We ran DFT-r2SCAN on bismuth on the antimony site in gadolinium antimonide (space group Fm-3m) (on 1 of 16 sublattice sites) and found that its N(E) within ~0.4 eV of E_F is 0.108 states/eV per atom, its spin polarisation of the electronic states near the Fermi level is 23.75 %, its net μ_spin per cell is 112.2 μ_B and its highest spin moment of any atom is 7.042 μ_B.
When tin on the gallium site (next to 4 N) in GaAlNP (space group P3m1) (on 1 of 8 sublattice sites) is calculated with DFT-PBE, the calculated energy gap between occupied and unoccupied states is 0.000 eV.
When Nb3WS5Te3 (space group Cm) is calculated with PBE+D3(BJ), the volume per atom is 20.9 Å^3/atom.
When NbMo3S8 (space group Pmm2) is calculated with GFN1-xTB (tight binding) (remark: doubtful: it relaxed to a cell whose proportions differ from the given one's by over 8%), the N(E) within ~0.4 eV of E_F is 0.309 states/eV per atom.
When aluminum on the germanium site (site 1 of 8) in Ge4Si (space group Cm) (on 1 of 24 sublattice sites) is calculated with DFT-PBE (remark: doubtful), the energy of substitution is 0.33 eV.
When LaYNb2O8 (space group P2) is calculated with DFT-PBE, the average electron effective mass is 1.92 mₑ.
We ran DFT-PBE on a (11-20) slab of B3P2Sb (space group P3m1) (5.1 Å thick film) and found that its average distance from each atom to its closest neighbor is 1.974 Å, its slab thickness d between the centres of the outermost atoms is 4.248 Å and its shortest interatomic distance is 1.884 Å.
When Ti3VO8 (space group Cmmm) is calculated with DFT-PBEsol, the highest spin moment of any atom is 0.824 μ_B.
We ran rev-vdW-DF2 on In3GaSe2S2 (space group R3m) ((0001) biaxial strain ε_∥ = +2.4%, ordered-cell indexing) and found that its calculated energy gap between occupied and unoccupied states is 0.172 eV.
When Hf2TiS6 (space group C2/m) is calculated with rev-vdW-DF2, the calculated direct band gap is 0.496 eV.
When neutral hydrogen at an interstitial site in CoNiSi4 (space group R-3m) (supercell of 24 atoms) is calculated with DFT-PBEsol (remark: doubtful: the average over energy may be far from the value at the Fermi level itself, and can even change the other way), the N(E) within ~0.4 eV of E_F is 0.164 states/eV per atom.
When a (010) slab of Ta2VC3 (space group C2/c) (9.3 Å thick film) is calculated with r2SCAN+rVV10 (remark: doubtful: it includes the strain energy of another functional's geometry), the surface formation energy is 3.51 J/m².
When neutral interstitial platinum in Pt5CdAs (space group P4/mmm) (supercell of 28 atoms) is calculated with RPBE (remark: doubtful: the average over energy may be far from the value at the Fermi level itself, and can even change the other way), the N(E) within ~0.4 eV of E_F is 0.471 states/eV per atom.
When the (110) surface of RuNiAl2 (space group P4/mmm) (8.4 Å film) is calculated with DFT-PBE (remark: doubtful: it includes the strain energy of another functional's geometry), the surface formation energy is 1.93 J/m².
We ran DFT-PBEsol on a (010) slab of WIrO4 (space group Cmmm) (13.4 Å thick film) and found that its WF is 4.88 eV.
We ran DFT-PBE on a neutral nitrogen vacancy (next to 3 W and 2 Zr) in ZrWN2 (space group P-6m2) (supercell of 32 atoms) and found that its N(E) within ~0.4 eV of E_F is 0.403 states/eV per atom.